Computed values

At the PBEsol + dilute-defect thermodynamics level, ZrSi2 (Cmcm) (0.2 at.% excess Zr) (remark: the same calculation in r2SCAN missed its lab check on diffusion in compounds; a lower path may exist) shows an effective activation energy at 300 °C of diffusion by the Si antisite-vacancy pair, formation plus migration (along b) of 13.69 eV, an effective activation energy at 300 °C of diffusion by the Zr antisite-vacancy pair, formation plus migration (along b) of 2.45 eV and an effective activation energy at 300 °C of diffusion by the Zr interstitial, formation plus migration (along b) of 8.10 eV.